W(110) with one threefold-site O atom per two top-layer W atoms (2×1 periodicity), surface W atom (bonded to H, O and 10 W; 1.2 Å below the adsorbate-free surface's top heavy atom) beside reacted EtSH (split into C2H5S (on W) and H (on W)), coverage 0.88 × 10¹⁴ cm⁻²
functional: r²SCAN ΔSCF on r²SCAN+rVV10 geometries
remark: its lab check passed, but had no case like this; other products may be lower
W 4f7/2 binding energy (referenced to the Fermi level, calibrated to one measured line): 31.57 eV
W 4f7/2 binding energy shift relative to the substrate peak: 0.18 eV
W 4f7/2 core-level shift excluding final-state screening, relative to the same line of the substrate: 0.31 eV
ΔBE_final(W 4f7/2) vs. substrate peak: -0.13 eV

cubic diamond (C), Sn–Mg defect pair (Sn(C)–Mg(C)), charge 0, atom: C with 3 C at 1.49 to 1.61 Å, 1 Mg at 1.85 Å and 1 Sn at 2.32 Å, 1.8 Å from the defect
functional: PBEsol ΔSCF on r²SCAN geometries
remark: such values missed their lab check; one k-point can split like atoms by about 0.3 eV
C 1s core-level binding energy shift from the defect-free crystal: -1.71 eV

reaction H2O2 + GeF3(NH2) → NH3 + GeF3(OOH) in aqueous solution, non-ionized species at 1 mol·L⁻¹ in pure water, solvent not modeled explicitly
functional: DLPNO-CCSD(T)/CBS//B3LYP-D4 plus ωB97M-V/SMD solvation
remark: checked against only a few measurements
reaction free energy at 25 °C: 32.7 kJ/mol

amorphous In2O3 (a-In2O3), O atom (bonded to 4 In; 2.88 Å from the defect) at an O vacancy (charge 0; the missing O was bonded to 4 In; nearest metals In at 1.7 Å, In at 2.2 Å, In at 2.3 Å, In at 2.6 Å and In at 3.8 Å)
functional: HSE06 on r²SCAN geometries
remark: such values missed their lab check; a learned potential made the glass; it may ionize in a larger cell; includes a lasting rearrangement of the glass
oxygen-17 quadrupolar coupling C_Q: 2.16 MHz

ordered Hf0.5Zr0.5O2 [Pc], Ta–Al defect pair (Ta(Hf)–Al(Hf)), polar orthorhombic phase, Hf and Zr in alternate (001) planes, charge -1, spin 1/2, about C1 symmetry, nucleus: Hf with 7 O at 2.04 to 2.26 Å, 3.78 Å from the atom with the most spin
functional: DFT-HSE06
remark: hardly checked against measurements for such a metal; the isotropic part lacks core polarization
¹⁷⁷Hf principal hyperfine coupling constant (smallest in magnitude): 1.89 MHz
principal component of A(¹⁷⁷Hf) with the second-largest magnitude: 2.07 MHz
largest-magnitude principal value of the ¹⁷⁷Hf hyperfine tensor: 3.13 MHz

monoclinic HfO2 (-111) surface after fluorination (18.3 × 10¹⁴ F atoms/cm²), C atom (in CH3Al; bonded to 3 H and Al) of reacted AlHMe2 (split into CH3Al (on F) and CH4 (with no bond to the surface)), coverage 0.76 × 10¹⁴ cm⁻²
functional: PBEsol ΔSCF on r²SCAN+rVV10 geometries
remark: its lab check passed, but had no case like this; the surface is metastable, as it has a lower form; other products may be lower
E_B(C 1s) (adsorbate-free surface E_vac = 0, calibrated to one experimental line): 290.80 eV

amorphous InGaZnO4 with 6.9 OH per nm², band of the rock of CH3 bonded to C (the highest in wavenumber of 4 such; one mode per cell) at the reacting site before the step O-AlMe(OiPr)* + H2O → O-Al(OH)(OiPr)* + CH4 (earlier: AlMe2(OiPr) monomer binds at O-H and loses Me as CH4), 1.2 nm² cell
functional: rev-vdW-DF2
remark: not checked against measurements; one small patch, and a learned potential made the glass
infrared band strength per cell for out-of-plane polarisation: 0.0 km/mol

centrosymmetric orthorhombic Pbcn HfO2 with O vacancies, not charge-compensated, on 3.12% of the O sites, epitaxially constrained to the polar phase's +2% biaxially strained (111) plane, in its own most stable orientation, Hf32O62 cell
functional: HSE06 on r²SCAN+rVV10 geometries
remark: not checked against measurements
highest occupied state relative to that of the polar Pca2_1 film (anion alignment): -0.01 eV
CBM relative to the polar Pca21 film's CBM, anion-aligned: -0.07 eV

In-Ga-Zn oxide (amorphous, 1:1:2 metal atomic ratio), Zn atom (bonded to 3 O; to 4 O without the defect; 2.27 Å from the defect) at an O vacancy (charge 0; the missing O was bonded to 2 In, 1 Ga and 1 Zn; nearest metals Ga at 1.6 Å, In at 1.9 Å, Zn at 2.3 Å, In at 2.7 Å and Ga at 3.0 Å)
functional: LAK on r²SCAN geometries
remark: such values missed their lab check; a learned potential made the glass; includes a lasting rearrangement of the glass
nuclear quadrupole coupling constant C_Q of ⁶⁷Zn: 39.5 MHz

[Pd(C3H4N2)2(H2O)2]²⁺ complex in water, square planar, singlet, ligand bound by 2 ring N, protonated at ring N ×2; ligand, in any protonation state: pyrazole
functional: ωB97M-V/SMD//B3LYP-D4 with no outer waters
E(HOMO): -9.969 eV
E(LUMO) (may correspond to a diffuse state): -0.442 eV
solvation energy ΔE_solv in implicit solvent: -788.3 kJ/mol
molecular dipole moment referenced to the center of mass: 7.73 D

AlI3 adsorbed on Al-terminated Al3Ta(110) precovered with 8.6 CH3O per nm², 1.4 nm² cell
functional: RPBE//rev-vdW-DF2
remark: the same calculation in rev-vdW-DF2 missed its lab check on clean surfaces; an adsorbed state may be short-lived; the layer has a lower arrangement that the search missed; it binds differently on the clean surface
shift in adsorption energy vs. the clean surface (positive if weaker): 1.76 eV

amorphous In-Zn-O with In:Zn = 2:1, O atom (neighbours In at 2.06 Å (which has 5 O), In at 2.09 Å (6 O), In at 2.15 Å (6 O)), no defects, quench #7, broadening = 1 eV, energy calibrated to expt. ZnO peak
functional: LAK with a full core hole on r²SCAN geometries
remark: not checked against measurements; a learned potential made the glass
maximum cross-section σ_max of the 1st of 3 O K-edge absorption peaks: 0.98 Mb
σ_peak (O K-edge, 2nd of 3 peaks): 0.47 Mb
O K-edge XAS peak height (absolute cross section, 3rd of 3 peaks): 0.38 Mb

reaction of GeH2(NH2)2 with NH3 to form GeH(NH2)3 and H2 in the gas phase
functional: transition-state theory with Eckart tunneling on ωB97M-V//ωB97X-D3(BJ)
remark: this method missed its lab check on rates
common logarithm of the high-pressure limiting rate coefficient in cm³ molecule⁻¹ s⁻¹ at 100 °C: -36.3
common logarithm of the high-pressure limiting rate coefficient in cm³ molecule⁻¹ s⁻¹ at 200 °C: -31.7
common logarithm of the high-pressure limiting rate coefficient in cm³ molecule⁻¹ s⁻¹ at 300 °C: -28.6
common logarithm of the high-pressure limiting rate coefficient in cm³ molecule⁻¹ s⁻¹ at 400 °C: -26.4

the reactant complex of the gas-phase reaction MoOCl4 + Si(OH)3(Si(OH)3) → MoO(Si(OH)3)Cl3 + SiCl(OH)3, singlet; second reactant: a molecular model of an oxygen vacancy, which is an Si-Si bond; surface modeled: silica
functional: ωB97X-D3(BJ)
Si-Cl bond distance (bond that forms during the reaction): 3.45 Å
Si-Cl MBO (bond formed on reaction): 0.03

Mo3Si [Pm-3n], interstitial B, lowest-energy site, B referenced to B2H6 with H2 as by-product
functional: PBEsol on rescaled r²SCAN geometries
remark: not checked against measurements
E_sol (no ZPE): 3.45 eV
ΔE_sol (with r2SCAN ZPE correction): 3.13 eV

amorphous Si2N2O with 1.7 NH2, 3.4 OH and 3.4 NH per nm², etch step (*NH)(*O)Si(OH)2 + H2O(g) → (*O)Si(OH)3 + *NH2 (H2O breaking the Si-N back bond; once the site has reacted with 1 H2O), at the Si that starts bonded to O at 1.62, O at 1.63, O at 1.66 and N at 1.71 Å, whose 1.71 Å bond breaks, 1.18 nm² cell
functional: HSE06-D3(BJ)//r²SCAN+rVV10
remark: one patch of a glass that a learned potential made; one site of one small amorphous model; the surface is metastable, as it has a lower form
theoretical initial thin-slab band gap including surface states: 5.05 eV
slab HOMO energy vs. vacuum before the reaction step: -5.99 eV
vacuum-aligned LUMO level of the starting slab: -0.94 eV